Computed values

| Formula | Symmetry | Method | Result |
|---|---|---|---|
| Gd₃NbO₇ | Pnma | r²SCAN | single-axis rms displacement u_rms (Gd, 0 K) 0.032 angstrom; single-axis rms displacement u_rms (Nb, 0 K) 0.032 angstrom; single-axis rms displacement u_rms (O, 0 K) 0.059 angstrom |
| SrCu₃Sn₄O₁₂ | Im3̄ | r²SCAN | single-axis rms displacement u_rms (Sr, 0 K) 0.037 angstrom; single-axis rms displacement u_rms (Cu, 0 K) 0.039 angstrom; single-axis rms displacement u_rms (Sn, 0 K) 0.029 angstrom; single-axis rms displacement u_rms (O, 0 K) 0.054 angstrom |
| SrMgNiF6 | P-31c | r2SCAN+U | single-axis rms displacement u_rms (Sr, 0 K) 0.042 angstrom; single-axis rms displacement u_rms (Mg, 0 K) 0.052 angstrom; single-axis rms displacement u_rms (Ni, 0 K) 0.042 angstrom; single-axis rms displacement u_rms (F, 0 K) 0.065 angstrom |
| BaZr₂O₅ | C2/m | r²SCAN | single-axis rms displacement u_rms (Ba, 0 K) 0.042 angstrom; single-axis rms displacement u_rms (Zr, 0 K) 0.034 angstrom; single-axis rms displacement u_rms (O, 0 K) 0.061 angstrom |
| Y₃ONSe₂ | C2/m | r²SCAN | single-axis rms displacement u_rms (Y, 0 K) 0.037 angstrom; single-axis rms displacement u_rms (O, 0 K) 0.055 angstrom; single-axis rms displacement u_rms (N, 0 K) 0.055 angstrom; single-axis rms displacement u_rms (Se, 0 K) 0.042 angstrom |
| Nb2Co2AlBi | I-42d | r²SCAN | single-axis rms displacement u_rms (Nb, 0 K) 0.033 angstrom; single-axis rms displacement u_rms (Co, 0 K) 0.037 angstrom; single-axis rms displacement u_rms (Al, 0 K) 0.048 angstrom; single-axis rms displacement u_rms (Bi, 0 K) 0.028 angstrom |
| NaScSi₂O₆ | C2/c | r²SCAN | single-axis rms displacement u_rms (Na, 0 K) 0.068 angstrom; single-axis rms displacement u_rms (Sc, 0 K) 0.040 angstrom; single-axis rms displacement u_rms (Si, 0 K) 0.040 angstrom; single-axis rms displacement u_rms (O, 0 K) 0.056 angstrom |
| LaPd₂Si₂ | I4/mmm | r²SCAN | single-axis rms displacement u_rms (La, 0 K) 0.034 angstrom; single-axis rms displacement u_rms (Pd, 0 K) 0.040 angstrom; single-axis rms displacement u_rms (Si, 0 K) 0.050 angstrom |
| Mg(AsF₆)₂ | P1̄ | r2SCAN+rVV10 | single-axis rms displacement u_rms (Mg, 0 K) 0.053 angstrom; single-axis rms displacement u_rms (As, 0 K) 0.039 angstrom; single-axis rms displacement u_rms (F, 0 K) 0.064 angstrom |
| (H3O)2KAlF6 | Pa-3 | r²SCAN | single-axis rms displacement u_rms (K, 0 K) 0.061 angstrom; single-axis rms displacement u_rms (Al, 0 K) 0.049 angstrom; single-axis rms displacement u_rms (O, 0 K) 0.073 angstrom; single-axis rms displacement u_rms (H, 0 K) 0.127 angstrom; single-axis rms displacement u_rms (F, 0 K) 0.069 angstrom |
| FeGaRuO6 | P-31c | r2SCAN+U | single-axis rms displacement u_rms (Fe, 0 K) 0.042 angstrom; single-axis rms displacement u_rms (Ga, 0 K) 0.038 angstrom; single-axis rms displacement u_rms (Ru, 0 K) 0.030 angstrom; single-axis rms displacement u_rms (O, 0 K) 0.053 angstrom |
| Co₄SnS₈ | F4̄3m | r²SCAN | single-axis rms displacement u_rms (Co, 0 K) 0.038 angstrom; single-axis rms displacement u_rms (Sn, 0 K) 0.035 angstrom; single-axis rms displacement u_rms (S, 0 K) 0.047 angstrom |
| CuF₃ | Im3̄ | r²SCAN | single-axis rms displacement u_rms (Cu, 0 K) 0.036 angstrom; single-axis rms displacement u_rms (F, 0 K) 0.062 angstrom |
| EuTl2 | P63/mmc | r²SCAN | single-axis rms displacement u_rms (Eu, 0 K) 0.043 angstrom; single-axis rms displacement u_rms (Tl, 0 K) 0.040 angstrom |
| Cs₂(N₃)Br | P4/mbm | r2SCAN+rVV10 | single-axis rms displacement u_rms (Cs, 0 K) 0.050 angstrom; single-axis rms displacement u_rms (N, 0 K) 0.078 angstrom; single-axis rms displacement u_rms (Br, 0 K) 0.057 angstrom |
| K2ZnH4 | Pnma | r²SCAN | single-axis rms displacement u_rms (K, 0 K) 0.067 angstrom; single-axis rms displacement u_rms (Zn, 0 K) 0.053 angstrom; single-axis rms displacement u_rms (H, 0 K) 0.167 angstrom |
| PbBi₄Te₇ | P3̄m1 | r2SCAN+rVV10 | single-axis rms displacement u_rms (Pb, 0 K) 0.039 angstrom; single-axis rms displacement u_rms (Bi, 0 K) 0.038 angstrom; single-axis rms displacement u_rms (Te, 0 K) 0.041 angstrom |
| Ruddlesden–Popper Sr₃Ti₂O₇ | I4/mmm | r²SCAN | single-axis rms displacement u_rms (Sr, 0 K) 0.040 angstrom; single-axis rms displacement u_rms (Ti, 0 K) 0.039 angstrom; single-axis rms displacement u_rms (O, 0 K) 0.060 angstrom |
| Ag2GaSbS4 | Pmn21 | r²SCAN | single-axis rms displacement u_rms (Ag, 0 K) 0.055 angstrom; single-axis rms displacement u_rms (Ga, 0 K) 0.045 angstrom; single-axis rms displacement u_rms (Sb, 0 K) 0.044 angstrom; single-axis rms displacement u_rms (S, 0 K) 0.055 angstrom |
| columbite-type MgV₂O₆ | - | r²SCAN | single-axis rms displacement u_rms (Mg, 0 K) 0.053 angstrom; single-axis rms displacement u_rms (V, 0 K) 0.037 angstrom; single-axis rms displacement u_rms (O, 0 K) 0.054 angstrom |
| CuSbS3 | R-3 | r2SCAN+rVV10 | single-axis rms displacement u_rms (Cu, 0 K) 0.050 angstrom; single-axis rms displacement u_rms (Sb, 0 K) 0.037 angstrom; single-axis rms displacement u_rms (S, 0 K) 0.051 angstrom |
| Ba₃Cu₂O₄F₂ | I4/mmm | r²SCAN | single-axis rms displacement u_rms (Ba, 0 K) 0.036 angstrom; single-axis rms displacement u_rms (Cu, 0 K) 0.039 angstrom; single-axis rms displacement u_rms (O, 0 K) 0.060 angstrom; single-axis rms displacement u_rms (F, 0 K) 0.075 angstrom |
| MgNiGe | Pnma | r²SCAN | single-axis rms displacement u_rms (Mg, 0 K) 0.059 angstrom; single-axis rms displacement u_rms (Ni, 0 K) 0.045 angstrom; single-axis rms displacement u_rms (Ge, 0 K) 0.041 angstrom |
| Ba₇Zr(BO₃)₆ | R3̄ | r²SCAN | single-axis rms displacement u_rms (Ba, 0 K) 0.039 angstrom; single-axis rms displacement u_rms (Zr, 0 K) 0.034 angstrom; single-axis rms displacement u_rms (B, 0 K) 0.055 angstrom; single-axis rms displacement u_rms (O, 0 K) 0.064 angstrom |